Computed values

## Ca6Rb2Si4O15 (space group #13)
HSE06 results
calculated E_g^dir: 6.67 eV

## Cu9Mg2Pr (10-10) (space group #194)
RPBE results
DFT-RPBE adsorption energy E_ads of H: -0.399 eV